Relaxed structures from a DFT study of As on N's site next to Zn on Ga's site in GaN (P63mc)

They can include metastable forms and reference structures, such as a clean host or a free molecule. Learned potentials proposed many of the starting structures, and made any amorphous part.

A periodic cell (AsGa149N149Zn, charge +1), relaxed in HSE06:
300
Lattice="15.9242 0 0 -7.9621 13.7908 0 0 0 15.534" pbc="T T T"
Ga -0.006 1.823 0.001
Ga 3.179 1.835 0.002
Ga 12.743 1.842 0
Ga 1.628 4.52 0.008
Ga -1.599 4.556 0.007
Ga 11.149 4.605 0.001
Ga 3.202 7.328 0.005
Ga -3.17 7.364 0.021
Ga 9.562 7.353 0.001
Ga -4.816 10.129 0.007
Ga 7.966 10.116 0
Ga -6.386 12.875 0.001
Ga -3.234 12.941 0.008
Ga -0.015 12.9 0.005
Ga 0.071 7.06 0.151
Ga -1.814 10.323 0.152
Zn 2.009 10.355 0.183
N 9.552 1.842 1.948
N 12.735 1.834 1.95
N 6.371 7.352 1.948
N 4.767 10.103 1.946
N 7.955 10.112 1.95
N 3.171 12.868 1.946
N 6.359 12.866 1.948
N -0.007 1.831 1.953
N 3.177 1.835 1.954
N 6.364 1.842 1.951
N -1.597 4.586 1.956
N 1.595 4.578 1.961
N 4.777 4.591 1.951
N 7.963 4.598 1.951
N 11.148 4.598 1.952
N 0.002 7.295 2.047
N 3.182 7.341 1.959
N -3.18 7.358 1.968
N 9.556 7.356 1.952
N -4.789 10.115 1.956
N -1.644 10.146 2.048
N -6.38 12.87 1.953
N -3.2 12.883 1.961
N -0.014 12.877 1.959
N 1.589 10.112 2.059
Ga 1.586 0.916 2.593
Ga 4.771 0.931 2.598
Ga 7.958 0.932 2.589
Ga 11.141 0.922 2.589
Ga 14.326 0.913 2.59
Ga -0.002 3.665 2.597
Ga 3.191 3.667 2.598
Ga 6.372 3.679 2.59
Ga 9.554 3.68 2.589
Ga 12.731 3.669 2.594
Ga -1.617 6.408 2.637
Ga 1.621 6.401 2.642
Ga 4.786 6.426 2.589
Ga 7.963 6.434 2.589
Ga 11.141 6.433 2.593
Ga -3.222 9.187 2.638
Ga -0.021 9.182 2.598
Ga 3.192 9.165 2.624
Ga 6.368 9.188 2.589
Ga 9.542 9.192 2.594
Ga 4.768 11.947 2.586
Ga -4.789 11.957 2.597
Ga -1.609 11.994 2.642
Ga 1.571 11.973 2.624
Ga 7.953 11.95 2.59
N 1.589 0.918 4.543
N 4.774 0.924 4.546
N 7.96 0.927 4.539
N 11.144 0.92 4.538
N 14.327 0.916 4.54
N -0.003 3.672 4.545
N 3.187 3.674 4.546
N 6.371 3.679 4.541
N 9.554 3.679 4.54
N 12.735 3.674 4.543
N 4.782 6.43 4.539
N 7.963 6.435 4.54
N 11.142 6.433 4.543
N 6.368 9.191 4.538
N 9.549 9.193 4.543
N 4.773 11.95 4.535
N -4.784 11.953 4.545
N 7.957 11.95 4.54
N -1.605 6.425 4.573
N 1.6 6.423 4.576
N -3.201 9.189 4.573
N -0.014 9.186 4.552
N 3.189 9.184 4.565
N -1.599 11.965 4.576
N 1.586 11.961 4.565
Ga -0.004 1.833 5.18
Ga 3.181 1.837 5.183
Ga 6.368 1.843 5.18
Ga 9.553 1.842 5.177
Ga 12.737 1.836 5.178
Ga -1.596 4.582 5.19
Ga 1.593 4.58 5.19
Ga 4.78 4.593 5.18
Ga 7.962 4.597 5.178
Ga 11.144 4.595 5.181
Ga -3.198 7.348 5.195
Ga -0.003 7.347 5.185
Ga 3.197 7.343 5.19
Ga 6.372 7.353 5.177
Ga 9.551 7.354 5.181
Ga -4.793 10.118 5.19
Ga -1.601 10.115 5.185
Ga 1.586 10.11 5.172
Ga 4.783 10.115 5.178
Ga 7.958 10.113 5.178
Ga -6.377 12.871 5.18
Ga -3.2 12.881 5.19
Ga -0.005 12.888 5.19
Ga 3.189 12.876 5.178
Ga 6.366 12.87 5.176
N -0.002 1.836 7.131
N 3.182 1.838 7.133
N 6.368 1.841 7.131
N 9.555 1.842 7.129
N 12.739 1.839 7.129
N -1.593 4.588 7.136
N 1.592 4.585 7.135
N 4.778 4.595 7.131
N 7.963 4.598 7.13
N 11.147 4.598 7.133
N 3.194 7.347 7.131
N -3.191 7.352 7.138
N 0 7.351 7.138
N 6.372 7.354 7.129
N 9.555 7.356 7.133
N -4.786 10.118 7.136
N -1.597 10.116 7.138
N 1.594 10.115 7.128
N 4.786 10.117 7.124
N 7.962 10.114 7.129
N -6.374 12.872 7.131
N -3.196 12.878 7.135
N -0.003 12.884 7.131
N 3.192 12.878 7.124
N 6.37 12.872 7.127
Ga 1.601 6.425 7.749
Ga 3.198 9.189 7.74
Ga -1.597 11.966 7.749
Ga 1.594 11.967 7.74
Ga 1.59 0.918 7.767
Ga 4.776 0.925 7.768
Ga 7.962 0.93 7.768
Ga 11.147 0.924 7.764
Ga 14.33 0.918 7.765
Ga -0.001 3.671 7.77
Ga 3.188 3.674 7.768
Ga 6.372 3.679 7.767
Ga 9.555 3.68 7.766
Ga 12.737 3.675 7.769
Ga -1.6 6.427 7.755
Ga 4.785 6.431 7.768
Ga 7.964 6.435 7.766
Ga 11.142 6.433 7.773
Ga -3.196 9.192 7.755
Ga 0 9.194 7.753
Ga 6.374 9.192 7.764
Ga 9.551 9.193 7.769
Ga -4.784 11.955 7.77
Ga 4.78 11.954 7.761
Ga 7.96 11.952 7.765
N 1.591 0.919 9.719
N 4.777 0.925 9.719
N 7.963 0.929 9.719
N 11.149 0.929 9.715
N 14.332 0.92 9.718
N 0.001 3.676 9.722
N 3.19 3.675 9.719
N 6.373 3.68 9.719
N 9.557 3.682 9.719
N 12.739 3.679 9.722
N -1.603 6.427 9.705
N 1.609 6.422 9.697
N 4.785 6.432 9.718
N 7.967 6.437 9.719
N 11.149 6.437 9.725
N -3.198 9.19 9.705
N 0.006 9.197 9.721
N 3.212 9.183 9.685
N 6.379 9.191 9.715
N 9.555 9.194 9.722
N -4.779 11.954 9.722
N -1.596 11.974 9.697
N 1.597 11.982 9.685
N 4.78 11.954 9.713
N 7.962 11.953 9.718
Ga 0.007 7.319 10.281
Ga 3.192 7.35 10.339
Ga -1.62 10.138 10.281
Ga 1.642 10.142 10.255
Ga 4.79 10.114 10.34
Ga -0.001 12.881 10.339
Ga 3.192 12.883 10.34
Ga 0 1.836 10.354
Ga 3.183 1.838 10.352
Ga 6.37 1.844 10.354
Ga 9.556 1.845 10.352
Ga 12.742 1.841 10.351
Ga -1.592 4.592 10.353
Ga 1.598 4.588 10.35
Ga 4.781 4.595 10.354
Ga 7.964 4.599 10.353
Ga 11.148 4.599 10.356
Ga -3.183 7.356 10.351
Ga 6.375 7.354 10.352
Ga 9.556 7.355 10.356
Ga -4.782 10.117 10.353
Ga 7.965 10.115 10.351
Ga -6.372 12.873 10.354
Ga -3.19 12.881 10.35
Ga 6.371 12.873 10.351
N 0.015 7.32 12.235
N -1.615 10.144 12.236
N 1.667 10.157 12.191
N -0.001 1.837 12.308
N 3.181 1.837 12.303
N 6.37 1.842 12.307
N 9.555 1.845 12.306
N 12.744 1.845 12.305
N -1.587 4.601 12.311
N 1.596 4.588 12.304
N 4.78 4.596 12.307
N 7.966 4.6 12.307
N 11.152 4.604 12.311
N 3.185 7.349 12.296
N -3.169 7.365 12.314
N 6.375 7.353 12.306
N 9.563 7.357 12.311
N -4.772 10.117 12.311
N 4.793 10.116 12.294
N 7.969 10.114 12.305
N -6.372 12.872 12.308
N -3.191 12.879 12.304
N -0.005 12.875 12.296
N 3.195 12.884 12.294
N 6.37 12.872 12.306
Ga 0.045 9.22 12.547
Ga 1.591 0.919 12.941
Ga 4.775 0.929 12.937
Ga 7.962 0.926 12.94
Ga 11.149 0.929 12.93
Ga 14.331 0.919 12.939
Ga 0.004 3.672 12.941
Ga 3.192 3.672 12.937
Ga 6.375 3.681 12.942
Ga 9.558 3.684 12.941
Ga 12.742 3.681 12.936
Ga -1.577 6.439 12.928
Ga 1.603 6.422 12.935
Ga 4.782 6.433 12.94
Ga 7.969 6.436 12.941
Ga 11.157 6.442 12.945
Ga -3.174 9.206 12.928
Ga 3.2 9.192 12.909
Ga 6.379 9.191 12.93
Ga 9.558 9.195 12.936
Ga -4.78 11.959 12.941
Ga -1.599 11.969 12.935
Ga 1.598 11.967 12.909
Ga 4.778 11.953 12.93
Ga 7.961 11.952 12.939
N 1.588 0.917 14.896
N 7.958 0.941 14.895
N 11.148 0.944 14.887
N 14.325 0.915 14.895
N 4.767 0.954 14.89
N 0.001 3.663 14.9
N 3.209 3.652 14.89
N 6.38 3.684 14.894
N 9.562 3.689 14.895
N 12.735 3.678 14.892
N 1.649 6.337 14.897
N -1.581 6.423 14.9
N 4.793 6.422 14.895
N 7.975 6.437 14.895
N 11.169 6.449 14.902
N 3.246 9.139 14.852
N -3.191 9.21 14.901
As 0.062 9.231 14.871
N 6.39 9.183 14.887
N 9.552 9.191 14.892
N 4.768 11.947 14.892
N 7.954 11.949 14.895
N -4.789 11.961 14.9
N 1.576 12.033 14.852
N -1.65 12.051 14.897
Ga 6.367 1.853 15.532
Ga 9.549 1.854 15.53
Ga 4.788 4.588 15.532
Ga 7.968 4.6 15.532
Ga 6.379 7.343 15.53
Ga 4.826 10.105 15.527
Ga 3.202 12.918 15.527
Ga 6.366 12.87 15.531

A periodic cell (AsGa149N149Zn, net moment 1 μB), relaxed in HSE06:
300
Lattice="15.9242 0 0 -7.9621 13.7908 0 0 0 15.534" pbc="T T T"
Ga -0.004 1.826 0.001
Ga 3.18 1.837 0.002
Ga 12.742 1.842 0
Ga 1.623 4.532 0.005
Ga -1.608 4.552 0.005
Ga 3.194 7.349 -0.001
Ga -3.172 7.363 0.011
Ga 9.558 7.354 -0.002
Ga -4.825 10.123 0.005
Ga 7.966 10.115 0
Ga -6.383 12.875 0.001
Ga -3.227 12.932 0.005
Ga -0.002 12.884 -0.001
Ga 0.039 7.078 0.125
Ga -1.814 10.286 0.125
Zn 1.971 10.332 0.161
N 9.553 1.842 1.949
N 6.371 7.354 1.949
N -0.004 1.832 1.954
N 3.179 1.836 1.955
N 6.365 1.842 1.953
N 12.738 1.836 1.953
N -1.598 4.583 1.958
N 1.596 4.579 1.96
N 4.777 4.592 1.953
N 7.962 4.598 1.952
N 11.147 4.597 1.952
N -0.001 7.294 2.039
N 3.183 7.346 1.959
N -3.183 7.357 1.965
N 9.554 7.356 1.952
N -4.793 10.116 1.958
N -1.646 10.144 2.04
N 4.778 10.108 1.951
N 7.958 10.114 1.953
N -6.378 12.872 1.954
N -3.199 12.884 1.96
N -0.009 12.875 1.959
N 3.18 12.875 1.95
N 6.365 12.869 1.951
N 1.606 10.121 2.08
Ga 1.588 0.917 2.592
Ga 4.772 0.929 2.596
Ga 7.96 0.926 2.585
Ga 11.144 0.921 2.588
Ga 14.327 0.915 2.589
Ga -0.002 3.668 2.594
Ga 3.19 3.669 2.596
Ga 6.371 3.679 2.589
Ga 9.553 3.678 2.587
Ga 12.732 3.669 2.594
Ga -1.614 6.411 2.629
Ga 1.616 6.41 2.63
Ga 4.781 6.431 2.585
Ga 7.962 6.435 2.587
Ga 11.142 6.433 2.589
Ga -3.218 9.188 2.629
Ga -0.008 9.19 2.574
Ga 3.192 9.178 2.62
Ga 6.369 9.191 2.588
Ga 9.543 9.193 2.594
Ga 4.77 11.948 2.583
Ga -4.787 11.956 2.594
Ga -1.604 11.987 2.63
Ga 1.582 11.967 2.62
Ga 7.955 11.951 2.589
N 1.59 0.919 4.544
N 4.775 0.924 4.546
N 7.96 0.928 4.539
N 11.145 0.923 4.54
N 14.329 0.918 4.542
N -0.002 3.673 4.545
N 3.187 3.674 4.546
N 6.371 3.679 4.542
N 9.554 3.679 4.541
N 12.735 3.675 4.544
N 4.783 6.43 4.539
N 7.962 6.435 4.541
N 11.141 6.433 4.541
N -0.013 9.187 4.543
N 6.372 9.192 4.54
N 9.549 9.192 4.544
N -4.783 11.953 4.545
N 4.776 11.952 4.537
N 7.959 11.951 4.542
N -1.605 6.425 4.569
N 1.601 6.425 4.57
N -3.201 9.189 4.569
N 3.196 9.184 4.568
N -1.598 11.966 4.57
N 1.589 11.967 4.568
Ga -0.003 1.835 5.18
Ga 3.182 1.838 5.182
Ga 6.369 1.843 5.179
Ga 9.553 1.842 5.177
Ga 12.737 1.837 5.179
Ga -1.596 4.585 5.186
Ga 1.593 4.584 5.186
Ga 4.78 4.595 5.179
Ga 7.962 4.598 5.178
Ga 11.144 4.596 5.18
Ga -3.197 7.349 5.19
Ga 3.196 7.346 5.186
Ga -0.003 7.351 5.176
Ga 6.371 7.353 5.176
Ga 9.551 7.354 5.18
Ga -4.79 10.117 5.186
Ga -1.597 10.114 5.176
Ga 1.588 10.111 5.161
Ga 4.784 10.115 5.178
Ga 7.959 10.113 5.179
Ga -6.375 12.872 5.18
Ga -3.196 12.879 5.186
Ga -0.002 12.887 5.186
Ga 3.189 12.877 5.178
Ga 6.367 12.87 5.175
N -0.001 1.836 7.131
N 3.183 1.838 7.133
N 6.368 1.842 7.131
N 9.554 1.842 7.129
N 12.74 1.84 7.13
N -1.593 4.588 7.133
N 1.592 4.586 7.132
N 4.778 4.595 7.131
N 7.963 4.598 7.131
N 11.146 4.597 7.132
N 3.194 7.347 7.129
N -3.193 7.351 7.133
N 0 7.35 7.131
N 6.372 7.354 7.129
N 9.554 7.355 7.132
N -4.786 10.118 7.133
N -1.597 10.116 7.131
N 1.595 10.115 7.122
N 4.787 10.118 7.126
N 7.963 10.114 7.13
N -6.373 12.872 7.131
N -3.195 12.878 7.132
N -0.003 12.884 7.129
N 3.193 12.879 7.126
N 6.371 12.873 7.127
Ga 1.6 6.427 7.748
Ga 0.001 9.195 7.748
Ga 3.196 9.19 7.739
Ga -1.596 11.964 7.748
Ga 1.594 11.964 7.739
Ga 1.591 0.919 7.768
Ga 4.776 0.924 7.768
Ga 7.962 0.927 7.769
Ga 11.147 0.924 7.765
Ga 14.331 0.919 7.766
Ga -0.001 3.673 7.769
Ga 3.187 3.675 7.768
Ga 6.371 3.679 7.768
Ga 9.554 3.679 7.768
Ga 12.737 3.676 7.769
Ga -1.6 6.429 7.751
Ga 4.783 6.433 7.769
Ga 7.963 6.436 7.768
Ga 11.143 6.434 7.773
Ga -3.195 9.192 7.751
Ga 6.373 9.193 7.765
Ga 9.551 9.194 7.769
Ga -4.782 11.955 7.769
Ga 4.78 11.954 7.763
Ga 7.96 11.953 7.766
N 1.592 0.92 9.719
N 4.777 0.925 9.719
N 7.963 0.927 9.719
N 11.148 0.928 9.715
N 14.332 0.92 9.718
N 0 3.676 9.72
N 3.189 3.676 9.719
N 6.372 3.68 9.719
N 9.556 3.681 9.72
N 12.738 3.678 9.721
N -1.605 6.426 9.699
N 1.609 6.423 9.693
N 4.784 6.433 9.719
N 7.965 6.436 9.72
N 11.148 6.437 9.725
N -3.2 9.189 9.699
N 0.004 9.197 9.71
N 3.209 9.185 9.684
N 6.377 9.192 9.715
N 9.554 9.193 9.721
N -4.779 11.954 9.72
N -1.596 11.974 9.693
N 1.596 11.979 9.684
N 4.78 11.954 9.712
N 7.962 11.953 9.718
Ga 0.005 7.321 10.283
Ga 3.188 7.354 10.343
Ga -1.62 10.135 10.283
Ga 1.635 10.139 10.267
Ga 4.787 10.114 10.344
Ga 0 12.876 10.344
Ga 3.19 12.88 10.344
Ga 0 1.838 10.356
Ga 3.184 1.839 10.354
Ga 6.371 1.842 10.356
Ga 9.555 1.842 10.355
Ga 12.741 1.84 10.353
Ga -1.593 4.594 10.354
Ga 1.597 4.592 10.352
Ga 4.78 4.597 10.356
Ga 7.964 4.598 10.356
Ga 11.147 4.598 10.358
Ga -3.182 7.357 10.352
Ga 6.373 7.355 10.355
Ga 9.555 7.356 10.358
Ga -4.781 10.115 10.354
Ga 7.964 10.115 10.353
Ga -6.371 12.873 10.356
Ga -3.188 12.879 10.352
Ga 6.37 12.872 10.354
N 0.009 7.314 12.224
N -1.624 10.143 12.224
N 1.66 10.152 12.195
N -0.001 1.837 12.308
N 3.182 1.838 12.304
N 6.37 1.842 12.308
N 9.555 1.842 12.308
N 12.743 1.843 12.304
N -1.589 4.597 12.308
N 1.595 4.589 12.303
N 4.779 4.597 12.308
N 7.965 4.599 12.308
N 11.15 4.602 12.311
N -3.172 7.363 12.313
N 3.183 7.352 12.296
N 6.372 7.354 12.308
N 9.56 7.356 12.311
N -4.776 10.117 12.308
N 4.793 10.117 12.292
N 7.968 10.115 12.304
N -6.372 12.873 12.308
N -3.191 12.879 12.303
N -0.005 12.872 12.296
N 3.196 12.884 12.292
N 6.372 12.873 12.306
Ga 0.032 9.213 12.587
Ga 1.592 0.92 12.942
Ga 4.776 0.926 12.939
Ga 7.962 0.919 12.945
Ga 11.15 0.925 12.937
Ga 14.331 0.919 12.942
Ga 0.003 3.675 12.943
Ga 3.189 3.674 12.939
Ga 6.373 3.68 12.944
Ga 9.556 3.681 12.944
Ga 12.741 3.679 12.94
Ga -1.577 6.438 12.937
Ga 1.596 6.429 12.938
Ga 4.777 6.437 12.945
Ga 7.965 6.436 12.944
Ga 11.156 6.441 12.948
Ga -3.175 9.207 12.937
Ga 3.196 9.197 12.929
Ga 6.376 9.194 12.937
Ga 9.556 9.196 12.94
Ga -4.779 11.957 12.943
Ga -1.597 11.959 12.938
Ga 1.6 11.961 12.929
Ga 4.777 11.953 12.935
Ga 7.961 11.952 12.942
N 1.589 0.918 14.897
N 7.955 0.938 14.897
N 14.329 0.917 14.896
N 4.767 0.951 14.891
N 11.156 0.952 14.889
N 0.001 3.662 14.901
N 3.206 3.654 14.891
N 6.377 3.682 14.896
N 9.557 3.686 14.896
N 12.73 3.669 14.893
N 1.642 6.343 14.897
N -1.604 6.386 14.901
N 4.79 6.421 14.897
N 7.971 6.435 14.896
N 11.159 6.443 14.902
N 3.292 9.147 14.857
N -3.234 9.209 14.901
As 0.051 9.224 14.879
N 6.402 9.186 14.889
N 9.542 9.19 14.893
N -4.791 11.961 14.901
N -1.649 12.042 14.897
N 4.778 11.953 14.894
N 7.958 11.952 14.896
N 1.604 12.068 14.857
Ga 6.368 1.849 15.532
Ga 9.551 1.847 15.528
Ga 4.785 4.591 15.532
Ga 7.965 4.599 15.532
Ga 11.147 4.601 15.532
Ga 6.375 7.349 15.528
Ga 4.826 10.104 15.525
Ga 3.2 12.919 15.525
Ga 6.367 12.871 15.531

A periodic cell (AsGa149N149Zn, charge -1), relaxed in HSE06:
300
Lattice="15.9242 0 0 -7.9621 13.7908 0 0 0 15.534" pbc="T T T"
Ga -0.001 1.829 0.001
Ga 3.182 1.837 0.003
Ga 12.744 1.842 0.002
Ga -1.615 4.545 0.005
Ga 1.617 4.545 0.003
Ga -3.176 7.36 0
Ga -4.834 10.12 0.005
Ga 7.966 10.116 0.003
Ga -6.379 12.877 0.001
Ga -3.217 12.919 0.003
Ga 6.372 12.873 -0.001
Ga -0.002 7.112 0.088
Ga -1.804 10.233 0.088
Zn 1.921 10.303 0.143
N -0.001 1.834 1.956
N 3.181 1.837 1.957
N 6.366 1.842 1.954
N 9.555 1.841 1.951
N 12.742 1.839 1.957
N -1.599 4.581 1.961
N 1.597 4.58 1.96
N 4.778 4.593 1.954
N 7.961 4.597 1.954
N 11.146 4.595 1.953
N -0.004 7.295 2.028
N -3.186 7.355 1.96
N 3.185 7.352 1.96
N 6.372 7.355 1.951
N 9.552 7.356 1.953
N -4.795 10.116 1.961
N -1.647 10.14 2.028
N 4.793 10.113 1.958
N 7.963 10.116 1.957
N -6.375 12.874 1.956
N -3.197 12.884 1.96
N -0.003 12.874 1.96
N 3.193 12.886 1.958
N 6.372 12.873 1.954
N 1.633 10.137 2.12
Ga 0.01 9.2 2.544
Ga 1.591 0.919 2.592
Ga 4.775 0.927 2.594
Ga 7.961 0.92 2.582
Ga 11.148 0.923 2.59
Ga 14.331 0.917 2.591
Ga 0 3.672 2.592
Ga 3.189 3.672 2.594
Ga 6.37 3.678 2.589
Ga 9.553 3.677 2.587
Ga 12.733 3.671 2.595
Ga -1.61 6.417 2.619
Ga 1.61 6.419 2.615
Ga 4.777 6.435 2.582
Ga 7.96 6.435 2.587
Ga 11.143 6.434 2.585
Ga -3.21 9.189 2.619
Ga 3.2 9.19 2.62
Ga 6.373 9.193 2.59
Ga 9.546 9.192 2.595
Ga -4.783 11.955 2.592
Ga -1.598 11.976 2.615
Ga 1.597 11.968 2.62
Ga 4.775 11.951 2.585
Ga 7.959 11.953 2.591
N 1.592 0.919 4.545
N 4.775 0.924 4.546
N 7.96 0.929 4.539
N 11.148 0.927 4.544
N 14.331 0.92 4.545
N -0.001 3.674 4.545
N 3.188 3.674 4.546
N 6.371 3.678 4.543
N 9.553 3.679 4.542
N 12.735 3.676 4.546
N 4.784 6.43 4.539
N 7.962 6.434 4.542
N 11.14 6.432 4.54
N -0.011 9.188 4.533
N 6.376 9.191 4.544
N 9.55 9.191 4.546
N -4.782 11.954 4.545
N 4.779 11.954 4.542
N 7.962 11.952 4.545
N -1.606 6.425 4.564
N 1.602 6.426 4.563
N -3.201 9.188 4.564
N 3.207 9.182 4.576
N -1.596 11.966 4.563
N 1.593 11.977 4.576
Ga 1.591 10.113 5.144
Ga -0.001 1.837 5.18
Ga 3.184 1.839 5.182
Ga 6.37 1.842 5.178
Ga 9.553 1.841 5.177
Ga 12.738 1.839 5.18
Ga -1.595 4.588 5.183
Ga 1.593 4.589 5.181
Ga 4.78 4.596 5.178
Ga 7.962 4.597 5.178
Ga 11.143 4.596 5.179
Ga -3.196 7.349 5.183
Ga 3.196 7.348 5.184
Ga -0.002 7.356 5.164
Ga 6.37 7.353 5.177
Ga 9.552 7.353 5.179
Ga -4.787 10.116 5.183
Ga -1.593 10.112 5.164
Ga 4.786 10.115 5.181
Ga 7.961 10.113 5.18
Ga -6.373 12.872 5.18
Ga -3.192 12.877 5.181
Ga -0.001 12.886 5.184
Ga 3.191 12.879 5.181
Ga 6.369 12.871 5.177
N 0 1.837 7.132
N 3.183 1.838 7.133
N 6.368 1.841 7.132
N 9.554 1.841 7.131
N 12.74 1.839 7.132
N -1.594 4.587 7.131
N 1.592 4.586 7.129
N 4.778 4.595 7.132
N 7.962 4.597 7.132
N 11.145 4.597 7.133
N -3.195 7.35 7.128
N -0.001 7.349 7.122
N 3.193 7.347 7.128
N 6.371 7.354 7.131
N 9.553 7.354 7.133
N -4.787 10.118 7.131
N -1.598 10.116 7.123
N 1.595 10.115 7.113
N 4.789 10.119 7.13
N 7.963 10.114 7.132
N -6.372 12.873 7.132
N -3.195 12.878 7.129
N -0.004 12.884 7.128
N 3.195 12.879 7.13
N 6.373 12.873 7.13
Ga -1.599 6.43 7.747
Ga 1.599 6.429 7.745
Ga -3.193 9.191 7.747
Ga 0.002 9.195 7.741
Ga 3.192 9.192 7.739
Ga -1.595 11.961 7.745
Ga 1.594 11.96 7.739
Ga 1.591 0.919 7.768
Ga 4.777 0.922 7.769
Ga 7.962 0.924 7.771
Ga 11.147 0.922 7.768
Ga 14.331 0.919 7.768
Ga 0 3.674 7.768
Ga 3.186 3.676 7.769
Ga 6.37 3.678 7.769
Ga 9.553 3.677 7.769
Ga 12.737 3.676 7.769
Ga 4.781 6.434 7.771
Ga 7.961 6.435 7.769
Ga 11.143 6.434 7.772
Ga 6.372 9.193 7.768
Ga 9.552 9.193 7.769
Ga -4.781 11.954 7.768
Ga 4.78 11.954 7.766
Ga 7.961 11.953 7.768
N 1.591 0.919 9.72
N 4.776 0.923 9.719
N 7.962 0.924 9.72
N 11.147 0.926 9.717
N 14.332 0.92 9.719
N 0 3.676 9.719
N 3.188 3.676 9.719
N 6.37 3.678 9.721
N 9.554 3.679 9.721
N 12.736 3.676 9.72
N -1.609 6.424 9.691
N 1.607 6.422 9.688
N 4.781 6.433 9.72
N 7.962 6.435 9.721
N 11.144 6.435 9.724
N -3.204 9.186 9.691
N 0 9.195 9.697
N 3.205 9.186 9.683
N 6.375 9.191 9.717
N 9.552 9.192 9.72
N -4.779 11.953 9.718
N -1.597 11.972 9.688
N 1.595 11.974 9.683
N 4.78 11.954 9.713
N 7.962 11.953 9.719
Ga 0.001 7.324 10.283
Ga 3.183 7.357 10.348
Ga -1.619 10.13 10.283
Ga 1.625 10.132 10.283
Ga 4.781 10.114 10.349
Ga 0 12.87 10.348
Ga 3.186 12.875 10.349
Ga -0.001 1.838 10.357
Ga 3.184 1.839 10.356
Ga 6.37 1.839 10.359
Ga 9.554 1.839 10.36
Ga 12.739 1.838 10.356
Ga -1.595 4.595 10.354
Ga 1.594 4.595 10.353
Ga 4.778 4.598 10.359
Ga 7.962 4.597 10.358
Ga 11.146 4.597 10.359
Ga -3.183 7.356 10.352
Ga 6.369 7.355 10.36
Ga 9.553 7.355 10.359
Ga -4.781 10.113 10.354
Ga 7.961 10.114 10.356
Ga -6.371 12.871 10.357
Ga -3.186 12.875 10.353
Ga 6.368 12.871 10.357
N 0 7.3 12.209
N -1.64 10.141 12.209
N 1.643 10.143 12.202
N 0 1.837 12.308
N 3.182 1.838 12.305
N 6.37 1.839 12.309
N 9.553 1.838 12.31
N 12.742 1.84 12.304
N -1.594 4.591 12.304
N 1.593 4.588 12.303
N 4.778 4.597 12.309
N 7.962 4.597 12.309
N 11.146 4.599 12.311
N -3.178 7.359 12.309
N 3.178 7.353 12.297
N 6.368 7.354 12.31
N 9.555 7.354 12.311
N -4.783 10.116 12.304
N 4.79 10.119 12.291
N 7.964 10.116 12.304
N -6.372 12.873 12.308
N -3.192 12.877 12.303
N -0.006 12.867 12.297
N 3.195 12.88 12.292
N 6.373 12.874 12.307
Ga 0.003 9.196 12.646
Ga 1.592 0.92 12.944
Ga 4.776 0.922 12.942
Ga 11.149 0.918 12.944
Ga 14.33 0.919 12.944
Ga 0 3.676 12.944
Ga 3.186 3.676 12.942
Ga 6.369 3.678 12.947
Ga 9.554 3.676 12.947
Ga 12.739 3.675 12.942
Ga -1.581 6.436 12.942
Ga 1.586 6.435 12.94
Ga 7.96 6.436 12.947
Ga 11.152 6.439 12.949
Ga -3.179 9.205 12.942
Ga 6.369 9.197 12.944
Ga 9.552 9.195 12.942
Ga -1.597 11.947 12.94
Ga -4.779 11.953 12.944
Ga 4.775 11.951 12.941
Ga 7.961 11.952 12.944
Ga 7.961 0.91 12.951
Ga 4.768 6.441 12.951
Ga 3.186 9.202 12.95
Ga 1.6 11.949 12.95
N 1.591 0.919 14.898
N 4.766 0.947 14.893
N 7.952 0.934 14.901
N 14.334 0.92 14.898
N 11.165 0.962 14.892
N 0 3.66 14.901
N 3.202 3.654 14.893
N 6.372 3.68 14.898
N 9.552 3.682 14.898
N 12.724 3.662 14.893
N 1.631 6.349 14.896
N -1.633 6.351 14.897
N 4.785 6.42 14.901
N 7.964 6.432 14.899
N 11.147 6.436 14.902
N -3.279 9.201 14.897
As 0.075 9.237 14.901
N 3.341 9.153 14.861
N 6.415 9.189 14.892
N 9.533 9.189 14.893
N -4.793 11.961 14.901
N -1.649 12.029 14.896
N 4.792 11.961 14.897
N 7.963 11.954 14.898
N 1.634 12.109 14.861
Ga 6.369 1.844 15.532
Ga 9.552 1.838 15.527
Ga 4.781 4.594 15.532
Ga 7.961 4.597 15.532
Ga 11.144 4.597 15.531
Ga 3.182 7.37 15.528
Ga 6.368 7.354 15.527
Ga 9.553 7.354 15.531
Ga 4.831 10.108 15.528
Ga 0.011 12.863 15.528
Ga 3.207 12.921 15.528
